DFT results

ordered Ga₀.₈₇₅Al₀.₁₂₅As [F4̄3m, #216], Sn dopant on an As site (Sn_As), ordered alloy, 16e site, 4 Ga neighbours at a mean 2.46 Å; DD-RSH-CAM; nearest-neighbour Sn–Ga distance, charge state 0: 2.56 angstrom; off-center displacement of Sn (charge state 0): 0.04 angstrom; nearest-neighbour Sn–Ga distance, charge state -1: 2.54 angstrom; off-center displacement of Sn (charge state -1): 0.02 angstrom